DFT results

Compound  Case  Functional  Remark  Result
amorphous Si2N2O surface terminated with 1.7 NH2, 3.4 OH and 3.4 NH groups per nm²  B2H6 adsorbed, cell footprint 1.18 nm²  r2SCAN+rVV10  one patch of a glass that a learned potential made; the slab has a lower form  minimum B(molecule)–H(surface) distance 2.68 angstrom; net QTAIM (Bader) charge of the adsorbed species -0.01 e
Si(110), with one H on each top Si atom  BCl3 adsorbed, 1.25 nm² cell  r2SCAN+rVV10  -  minimum B(molecule)–H(surface) distance 2.61 angstrom